First-principles data

According to HSE06 hybrid DFT, N2 P1 W3 (R32, #155) (remark: doubtful: it includes the strain energy of another functional's geometry) has an enthalpy of mixing ΔH_mix from the P6̄m2 end members WN and WP of 278.9 meV/atom.